Calculated properties

When Ga2Mn [P4/mmm] is calculated with Meep, on r2SCAN+rVV10, the wire-grid polarizer extinction ratio at 365 nm is 32.8 dB and the wire grid polarizer transmission (365 nm) is 65 %.
We ran r²SCAN on HfTaC [Pnma] and found that its bulk elastic modulus is 213 GPa.
When GeSi7 [P-43m] is calculated with r2SCAN, quasi-harmonic to first order, the r²SCAN orientation-averaged coefficient of linear thermal expansion at 300 K is 3.37 ×10⁻⁶ K⁻¹, the mean αL (r²SCAN, 300–1000 K) is 4.4 ×10⁻⁶ K⁻¹, the r2SCAN Grüneisen parameter γ at 300 K is 0.57 and the αV BT (300 K, r²SCAN) is 0.93 MPa/K.
We ran HSE06 on K2SiN2 [Ibam] and found that its theoretical direct band gap is 3.52 eV.
When In2Ag2Te3Se [C2] is calculated with r2SCAN+rVV10, the κph,a (300 K, r2SCAN BTE) is 1.14 W/m·K, the lattice thermal conductivity along the b axis at 300 K (BTE, r2SCAN) is 1.06 W/m·K, the lattice thermal conductivity along the c axis at 300 K (BTE, r2SCAN) is 1.08 W/m·K, the phonon mean free path at 50% cumulative lattice thermal conductivity at 300 K (BTE, r2SCAN) is 46.0 nm, the r2SCAN-BTE orientationally averaged lattice thermal conductivity at 300 K in the isotopically pure limit is 1.09 W/m·K and the r2SCAN BTE 4ph share of heat-carrying phonon scattering at T = 300 K is 31.9 %.
We ran r2SCAN+rVV10 on TiCaN2 [P4/nmm] and found that its theoretical direct band gap is 1.15 eV.
We ran r2SCAN+U on V6Fe4Mg3O24 [P1] and found that its heat of formation is -2.32 eV/atom.
When AlIn2N3 [Cmc21] is calculated with HSEsol, the theoretical direct band gap is 2.14 eV, the theoretical fundamental gap including spin–orbit effects is 2.14 eV, the mass per unit volume is 6.24 g/cm³ and the decomposition energy (negative if stable) is 10 meV per atom.
When TiLi11P5 [Cm] is calculated with r²SCAN, the shear modulus of elasticity is 34 GPa and the elastic modulus is 80 GPa.
When PdSeS [P212121] (temperature: 600, bands: hse06, doping: 19) is calculated with Boltzmann transport with scattering in proportion to the density of states (r2SCAN's bands fitted to HSE06's, with spin-orbit coupling), the Seebeck coefficient α at 600 K for 10¹⁹ cm⁻³ electron doping with relaxation time τ ∝ 1/DOS is -345 uV/K and the Seebeck coefficient α at nh = 10¹⁹ cm⁻³ and T = 600 K with relaxation time τ ∝ 1/DOS is 356 uV/K.
When Bi4Y5Se [I4/m] is calculated with r2SCAN+rVV10, the difference in %R between polarizations (λ = 633 nm) is 1 points.
We ran r²SCAN on Mo2Sc [Fd-3m] and found that its room-temperature resistivity is 23.2 μΩ-cm.
When Au2YSi2 [I4/mmm] is calculated with r²SCAN, the theoretical energy gap is 0.00 eV.
We ran phonons at Γ and the response to a field (r2SCAN) on MgIn2N2 [R-3m] and found that its DC dielectric constant specified in the AMSET settings is 20.3 and its polar phonon effective energy ħω_eff is 62 meV.
When Ta7Cr6 [R-3m] is calculated with r²SCAN, the volume per atom is 15.2 Å³/atom.
When forsterite (Mg2SiO4) [Pnma] is calculated with r2SCAN0, the ε_inf is 2.61, the min ω_opt(Γ) is 105 1/cm and the frequency of the highest optical mode at the Γ point (LO–TO splitting included) is 1111 1/cm.